Computed values

We ran r²SCAN on Sr3In4Ge2 in C2/m and found that its electrons per atom (filled shells, In 5s) is 1.2, its band centre from the Fermi level (filled shells, In 5s) is -6.07 eV, its electrons per atom (filled shells, In 5p) is 2.3, its band centre from the Fermi level (filled shells, In 5p) is -2.85 eV, its electrons per atom (filled shells, Ge 4s) is 1.5 and its band centre from the Fermi level (filled shells, Ge 4s) is -8.62 eV.
When LaAg2Al5 in Immm is calculated with r²SCAN, the electrons per atom (filled shells, Al 3p) is 2.2 and the band centre from the Fermi level (filled shells, Al 3p) is -3.65 eV.